| crystal | symmetry | case | functional | a-axis lattice constant [angstrom] | unit cell dimension b [angstrom] | c-axis lattice parameter [angstrom] | crystal density [g/cm3] | average distance from each atom to its closest neighbor [angstrom] | average strain perpendicular to the loading direction [%] |
|---|---|---|---|---|---|---|---|---|---|
| GeSi2O6 | C222 | -1% uniaxial strain along [100] | PBE | 5.145 | 9.155 | 5.756 | 2.753 | 1.646 | 0.353 |